rev-vdW-DF2 predicts that solid Ti(C9H15N2)(C5H5)Cl2 (C9H15N2 has SMILES CC(C)c1cc(C(C)C)[n-]n1) (molecular crystal, space group P21/c, Z = 12 in the primitive cell) has a density ρ of 1.410 g/cm3 and a unique-axis length of 14.976 angstrom.

r²SCAN on HSE06 geometries gives F on the O site adjacent to Lu on the Hf site (F_O–Lu_Hf) in monoclinic HfO2 (charge +1, spin 1/2, on the O site with 3 Hf at a mean 2.08 Å, about C1 symmetry, nucleus: Hf with 7 O at 2.06 to 2.18 Å, 2.13 Å from the atom with the most spin) (remark: the isotropic part lacks core polarization) an isotropic hyperfine coupling constant of ¹⁷⁷Hf of -19.2 MHz and a dipolar ¹⁷⁷Hf hyperfine coupling constant T (A∥ = a_iso + 2T) of 0.71 MHz.

HSE06-D3(BJ)//r²SCAN+rVV10 predicts that the etch step CHF3(g) → CF2 (near the surface, with no covalent bond to it) + F (on 1 Al) + H (on 1 O) (CHF3 breaking its C-F bond) on bare a-Al2O3 (A_cell = 1.11 nm²) (remark: not checked against measurements; one patch of a glass that a learned potential made; other bonds change too) has a forward barrier from the adsorbed state of 0.69 eV, a transition-state energy minus the sum of the isolated reactant energies of 0.17 eV and a backward activation energy Ea,b of 0.34 eV.

optB86b-vdW on r²SCAN geometries gives Ir on the C site (Ir_C) in hexagonal C2SiTi3 (P6_3/mmc) (remark: not checked against measurements) a solution energy of Ir relative to bulk Ir and diamond of 5.28 eV.

B3LYP-D4/C-PCM predicts that the first transition state for oxidising the Si-Si bond of the cluster Si(SiH3)(OH)2-SiH3 (modelling silicon) with H2O2 in water (6 further explicit waters, etchant at 1 mol/L, multistep oxidation; at this point: Si-O forms and H transfer) has a Si-Si bond distance (bond to the leaving group) of 2.363 angstrom, an imaginary frequency magnitude of 468 cm⁻¹, a forming Si–O bond distance of 2.042 angstrom and a ∠(incoming group···central atom–leaving group) of 86 °.

r2SCAN meta-GGA gives diffusion of the interstitial C along the (131) twin boundary in C54 TiSi2 (a < b < c) (remark: not checked against measurements) a migration barrier Em, [10-1] direction of 2.19 eV, an Ea for in-plane migration perpendicular to [10-1] of 2.33 eV, a lowest-direction migration energy relative to bulk of 1.22 eV and a migration barrier in the easiest direction minus the bulk's, plus the segregation energy of -0.07 eV.

HSE06 hybrid DFT predicts that B on the Be site adjacent to B on the Be site (B_Be–B_Be) in wurtzite BeO (lowest-energy configuration for each charge state) (remark: not checked against measurements) has an Ω_rel for q = -1 with EF at the valence-band maximum of 8.2 Å3, an Ω_rel for q = -1 with EF at the conduction-band minimum of 0.2 Å3, a dΔE_f/dε for (001) in-plane biaxial strain (positive in tension), q = -1, εF = 0 at the VBM of -314 meV/%, a rate of change of the formation energy with uniaxial-stress tensile strain along [100], q = -1, Fermi energy at the valence band edge, lowest value over orientations of -163 meV/% and a maximum strain derivative of the defect formation energy over orientations, uniaxial tension along [100], charge state -1, Fermi level at the VBM of -36 meV/%.

rev-vdW-DF2 gives the band of the Si-O stretch of OH bonded to Si (mixed with the bend of OH bonded to Si; motion of the slab's own bonds; 8 modes per cell) at the reacting site before the step O-H* + HfCl4 → O-HfCl3* + HCl on α-cristobalite SiO2(101) surface with 4.9 single silanol groups per nm² (1.6 nm² per periodic cell) (remark: such values missed their lab check in r2SCAN+rVV10) an intensity-weighted average harmonic wavenumber of 899 cm⁻¹.

ωB97M-V//r²SCAN+rVV10 predicts that the reaction Zr* + 4 F* + 2 Si(CH3)3(OCH3)(g) → Zr vacancy + ZrF2(OCH3)2(g) + 2 SiF(CH3)3(g) at a top Zr atom (originally bonded to 6 F; already out on the surface, 6.4 Å from its lattice site) on fluorinated (-111)-oriented slab of monoclinic ZrO2 with 18.0 × 10¹⁴ fluorine atoms per cm² (on a reconstructed surface, cell area 1.33 nm²) (remark: r2SCAN+rVV10 missed its lab check on which materials etch; the surface has many rebuilt forms, and lower ones may exist; the surface is metastable, as it has a lower form) has an energy change of the overall reaction per etched atom of 2.29 eV.

r2SCAN meta-GGA gives Mn segregant at the O-terminated Rh(111)/SiO2(0001) coincidence interface (SiO2 as α-quartz) (areal solute density 1/0.81 nm⁻², commensurate 13:4 surface cells, θ = 13.9°, ε(SiO2) = -1.5%, -1.5%) (remark: this method missed its lab check; an idealized interface, with no sites tried inside the SiO2; the host has moments that may be an artifact; the fracture surfaces are metastable; the bare oxygen-rich face may have a lower form) an effect of solute on work of separation, per solute atom, Rice-Wang (positive = cohesion-enhancing, negative = embrittling), Rh-side fracture surface carrying the solute of 0.81 eV and a change in work of separation per area for cleavage that leaves the solute on rhodium of 0.16 J/m2.

HSE06-D3(BJ)//r²SCAN+rVV10 predicts that the reaction H(g) + F* → HF(g) (abstraction by a radical) at a surface Si atom on otherwise H-passivated 4H-SiC(11-20) (neighbouring C site occupied by H, cell area 1.07 nm²) (remark: r2SCAN+rVV10 missed its lab check on barriers; a barrierless path may exist; a lower path may exist) has an Ea (relative to the adsorbed state) of 1.67 eV, a ΔE‡ measured from the infinitely separated reactants of 1.64 eV, an activation energy of the reverse reaction starting from the adsorbed products of 1.26 eV and an overall reaction barrier, maximum energy rise from any state to a subsequent state, including product desorption of 1.67 eV.

r2SCAN meta-GGA predicts that a Ge dangling bond bonded to two Si atoms and one Ge atom near the interface between SiO2 and fully relaxed Si0.75Ge0.25(001) (1.4 Å into the Si0.75Ge0.25 from interface 1, total charge +1, reaction: Ge-H + H in a bond of the channel → bare Ge + H2) (remark: one path at one site in one model; the reactants have a lower arrangement; the same calculation in HSE06 missed its lab check) has an activation energy of the forward reaction of 0.74 eV and an energy of the final state relative to the initial state of -0.04 eV.

r²SCAN+rVV10 predicts that the removal of one surface atom as Ta(g) on O-adsorbed Ta(110) (θ = 13.0 O/nm², initially adsorbate-free surface) (0.92 nm² slab cell) (remark: not checked against measurements; an upper bound) has a minimum removal energy over the sites sampled, any ligands coming from the surface of 8.43 eV.

r²SCAN on r²SCAN+rVV10 geometries gives reacted BCl3 (split into BCl2 (on Si) and Cl (on Si)) on unpassivated Si(111) surface in the 2×2 adatom–rest-atom structure (coverage 0.65 × 10¹⁴ cm⁻²) (remark: the real surface's full reconstruction is left out; other products may be lower) a change in vacuum level on adsorption (after minus before) of 0.12 eV.

HSE06 hybrid DFT predicts that F on the O site adjacent to the H interstitial (F_O–H_i) in tetragonal HfO4Si (I4_1/amd) (charge -1, spin 1/2, about C1 symmetry, nucleus: F with 1 Si at 1.98 Å, 1 H at 2.03 Å and 2 Hf at 2.25 to 2.26 Å, part of the defect, 2.26 Å from the atom with the most spin) (remark: this charge is never the stable one; in a test radical the isotropic part was over 25% off the all-electron value) has a Fermi contact hyperfine constant for ¹⁹F of 3.38 MHz and an anisotropic ¹⁹F hyperfine constant b (A∥ = a + 2b) of 18.6 MHz.

HSE06 (relaxed in HSE06) predicts that a single F-for-O substitution in amorphous-phase Ga2O3 (site: O, original bonds: O–Ga 1.81 Å, O–Ga 1.89 Å, O–Ga 1.90 Å) (remark: a learned potential made the glass; not checked against measurements; one site in one model) has a Fermi level, counted upwards from the conduction band minimum, at which the ion takes two electrons and parts into a neutral O vacancy and a distant ion (charge +1) of -0.16 eV.